First-principles data

Calculations on HgGaAlTe2SSe (space group P1, triclinic) with optB86b-vdW (remark: doubtful: it includes the strain energy of another functional's geometry) yield an E_f of -0.48 eV atom⁻¹.

Calculations on TlCdRhCl6 (space group P312, trigonal) with optB88-vdW yield an E_f of -1.10 eV atom⁻¹.

With DFT-r2SCAN, we obtain for PbZn4SeTe4 (space group R3m, rhombohedral) an E_f of -0.51 eV atom⁻¹.

With HSE06+D3(BJ), we obtain for InSb3SeTe5 (space group Pm, monoclinic) an E_f of -0.21 eV atom⁻¹.

Calculations on Ga2As2STe5 (space group R3m, rhombohedral) with rVV10 yield an E_f of -0.11 eV atom⁻¹.

Calculations on CaLuGaSi (space group Amm2, orthorhombic) with PET-MAD-S 1.6 (machine-learned potential) yield an E_f of -0.64 eV atom⁻¹.

Calculations on MoRh5 (space group P-62m, hexagonal) with PET-OMAD-S (machine-learned potential) yield an E_f of -0.16 eV atom⁻¹.

Calculations on BaMgBiH (space group P4/nmm, tetragonal) with SevenNet-l3i5 (machine-learned potential) yield an E_f of -0.63 eV atom⁻¹.

Calculations on Cu3Ge (space group Pm-3m) with DFT-HSE06 (remark: doubtful: it includes the strain energy of another functional's geometry) yield an E_f of -0.01 eV atom⁻¹.

With LAK, we obtain for La3GaO (space group P4/mmm, tetragonal) an E_f of -1.44 eV atom⁻¹.

With DFT-HSE06, we obtain for KO8 (space group I4mm, tetragonal) an E_f of 0.10 eV atom⁻¹.

With WC, we obtain for ZnIn2Se4 (zinc indium selenide) (space group Fd-3m, cubic) (remark: doubtful: it includes the strain energy of another functional's geometry) an E_f of -0.53 eV atom⁻¹.

Calculations on Cd2HgZnS4 (space group P3m1, trigonal) with DFT-HSE06 yield an E_f of -0.68 eV atom⁻¹.

With DFT-HSE06, we obtain for TiO2 (titania) (space group P3_221, trigonal) (remark: doubtful: it includes the strain energy of another functional's geometry) an E_f of -3.19 eV atom⁻¹. Measurements on TiO2 (rutile, P42/mnm) find a formation enthalpy of -944 kJ/mol, or -3.261 eV/atom (298 K).

Calculations on OsIr7 (space group Fm-3m, cubic) with DFT-r2SCAN yield an E_f of 0.02 eV atom⁻¹.

With vdW-DF-C09, we obtain for MoIr2Al (space group P4/mmm) (remark: doubtful: it includes the strain energy of another functional's geometry) an E_f of -0.63 eV atom⁻¹.

Calculations on NbIr (space group P2_1/m, monoclinic) with DFT (LDA) yield an E_f of -0.53 eV atom⁻¹.

Calculations on TiTaIn2 (space group P4/mmm, tetragonal) with r2SCAN+rVV10 yield an E_f of -0.08 eV atom⁻¹.

Calculations on BiSbSeTe2 (space group C2/m) with r2SCAN+D4 (remark: doubtful: it includes the strain energy of another functional's geometry) yield an E_f of -0.27 eV atom⁻¹.

Calculations on BaZrAs2O8 (space group C2/m) with DFT-r2SCAN yield an E_f of -2.40 eV atom⁻¹.

Calculations on Ga2AlAs3 (space group P31m, trigonal) with r2SCAN+D3(BJ) (remark: doubtful: it includes the strain energy of another functional's geometry) yield an E_f of -0.48 eV atom⁻¹.

Calculations on Ga2BAs2Sb (space group Imm2) with DFT-PBEsol yield an E_f of -0.06 eV atom⁻¹.

With r2SCAN+D3(BJ)-ATM, we obtain for Ba3La4S9 (space group R3, rhombohedral) (remark: doubtful: it includes the strain energy of another functional's geometry) an E_f of -2.48 eV atom⁻¹.

Calculations on In2AlGaS4 (space group I-42m) with SevenNet-l3i5 (machine-learned potential) yield an E_f of -0.70 eV atom⁻¹.

Calculations on In3GaP4 (space group P-4m2) with DFT (LDA) yield an E_f of -0.25 eV atom⁻¹.

With AM05, we obtain for KAgGa2S4 (space group I-42m, tetragonal) an E_f of -0.60 eV atom⁻¹.

Calculations on Li2PdGa (space group F-43m, cubic) with PET-OMAD-S (machine-learned potential) yield an E_f of -0.54 eV atom⁻¹.

Calculations on Zr2MoPd (space group Fm-3m, cubic) with OFR2 yield an E_f of -0.35 eV atom⁻¹.

Calculations on Al3Co2 (space group P-3m1, trigonal) with DFT-HSE06 yield an E_f of -0.22 eV atom⁻¹.

With r2SCAN+rVV10+SOC, we obtain for Pb3CGe2 (space group I-4m2, tetragonal) an E_f of 0.78 eV atom⁻¹.

Calculations on Zn5S2SeTe2 (space group I-4m2, tetragonal) with DFT-PBEsol yield an E_f of -0.58 eV atom⁻¹.

With SevenNet-0 (machine-learned potential), we obtain for ordered Mg0.2Zn0.8Te (space group R-3m, rhombohedral) an E_f of -0.33 eV atom⁻¹.